First-principles data

gas-phase dissociative electron attachment e⁻ + tBu-dad → (CH3)3CNCHCHN⁻ + tBu, parent molecule: 1,4-di-tert-butyl-1,4-diazabutadiene | ωB97M-V//ωB97X-D3(BJ) (remark: not checked against measurements) | thermodynamic threshold energy at 0 K: 2.16 eV